Calculated properties

## trigonal MgZnSSe (space group No. 156)
PBEsol results
frequency of the lowest Γ-point optical mode (negative values denote imaginary frequencies): 58.89 cm^-1
orientationally averaged electronic relative permittivity ε<sub>r</sub>,∞: 5.497

## BN, two-dimensional crystal, uniaxially strained by +1.2% along a shortest lattice vector
Tersoff (force field) results
frequency of the lowest Γ-point optical mode (negative values denote imaginary frequencies): 884.9 cm^-1

## hexagonal Ge<sub>3</sub>C (space group No. 186)
GFN1-xTB (tight binding) results
frequency of the lowest Γ-point optical mode (negative values denote imaginary frequencies): 42.37 cm^-1

## Ga3PSb2 (space group Imm2)
r2SCAN results
frequency of the lowest Γ-point optical mode (negative values denote imaginary frequencies): 59.84 cm^-1

## orthorhombic Pb<sub>2</sub>GaVO<sub>6</sub> (space group No. 25)
SevenNet-l3i5 (machine-learned potential) results
frequency of the lowest Γ-point optical mode (negative values denote imaginary frequencies): -96.16 cm^-1

## orthorhombic Hf<sub>2</sub>ZrTaN<sub>4</sub> (space group No. 65)
PET-OMat-S (machine-learned potential) results
frequency of the lowest Γ-point optical mode (negative values denote imaginary frequencies): 86.84 cm^-1

## HfTiN2 (space group Pmmn), -3% biaxial strain in the (001) plane
PBE results
frequency of the lowest Γ-point optical mode (negative values denote imaginary frequencies): 125.5 cm^-1

## tetragonal HfZrMoN<sub>3</sub> (space group No. 107)
MACE-MPA-0 (machine-learned potential) results
frequency of the lowest Γ-point optical mode (negative values denote imaginary frequencies): 83.86 cm^-1

## trigonal LuCuPI (space group No. 156)
PET-OMat-S+D3(BJ) (machine-learned potential) results
frequency of the lowest Γ-point optical mode (negative values denote imaginary frequencies): 21.64 cm^-1

## hexagonal NaNbS<sub>2</sub> (space group No. 194), -3% equibiaxial strain in (10-10)
PBE results
frequency of the lowest Γ-point optical mode (negative values denote imaginary frequencies): 59.43 cm^-1

## CaMg2Bi2 (space group P-3m1), -0.5% biaxial strain in the (0001) plane
r2SCAN results
frequency of the lowest Γ-point optical mode (negative values denote imaginary frequencies): 58.98 cm^-1

## trigonal PtS<sub>2</sub> (space group No. 164)
PET-MAD-S 1.6+D3(BJ) (machine-learned potential) results
remark: doubtful: it relaxed to a cell whose proportions differ from the given one's by over 8%
frequency of the lowest Γ-point optical mode (negative values denote imaginary frequencies): 304.3 cm^-1

## orthorhombic InB<sub>7</sub>N<sub>4</sub>P<sub>4</sub> (space group No. 25)
GFN1-xTB (tight binding) results
frequency of the lowest Γ-point optical mode (negative values denote imaginary frequencies): -230.6 cm^-1

## tetragonal Ti<sub>3</sub>TaNb<sub>4</sub>Ru<sub>8</sub> (space group No. 99)
PET-OMat-S (machine-learned potential) results
frequency of the lowest Γ-point optical mode (negative values denote imaginary frequencies): 32.58 cm^-1

## orthorhombic Ag<sub>5</sub>CuBi<sub>2</sub> (space group No. 25)
PET-MAD-S 1.6 (machine-learned potential) results
frequency of the lowest Γ-point optical mode (negative values denote imaginary frequencies): 28.34 cm^-1

## Hf3Nb2Mo3N8 (space group Pm)
PET-OMat-S (machine-learned potential) results
frequency of the lowest Γ-point optical mode (negative values denote imaginary frequencies): 87.33 cm^-1